Calculated properties

r2SCAN+rVV10 run on densified SiO2 glass, one NH3 molecule, at one cell's limiting aperture, a ring window of 8 Si and 8 O atoms, centered 1.9 Å from the closest atom of the undeformed glass, nearest contact H–O 1.99 Å (remark: the glass is a bond-switching model) finished: hopping distance for the barrier crossing = 2.9 Å, largest net atomic displacement in the glass network on barrier crossing = 0.3 Å, single-hop migration barrier from the shallower site (coarser settings) = 0.88 eV, E_TS − E(deeper site) for that single hop at coarser settings = 1.40 eV
r2SCAN+rVV10 run on porous OSG (SiCOH) with CH3/Si = 2/3 (Si27C18O45H54 cell), one Cl2 molecule, one amorphous cell, at the diffusion path's bottleneck, nearest atom 3.03 Å from its center in the gas-free matrix, minimum penetrant–matrix distance Cl–H 2.64 Å (remark: the glass is a bond-switching model; for the intact gas, which may also react with the glass; a lower path may be missing) finished: hopping distance for the barrier crossing = 3.8 Å, largest net atomic displacement in the glass network on barrier crossing = 0.3 Å, single-hop migration barrier from the shallower site (coarser settings) = 0.06 eV, E_TS − E(deeper site) for that single hop at coarser settings = 0.07 eV